amorphous-phase InGaZnO4, O atom (bonded to 1 In, 1 Ga and 1 Zn; 3.87 Å from the defect) at interstitial H (charge +1; as a hydroxyl; nearest metals Ga at 2.5 Å, Zn at 2.6 Å, Zn at 2.7 Å, In at 2.7 Å and Zn at 3.1 Å) by r2SCAN meta-GGA (remark: such values missed their lab check; a learned potential made the glass) => ¹⁷O quadrupolar coupling constant C_Q 4.85 MHz, ηQ 0.85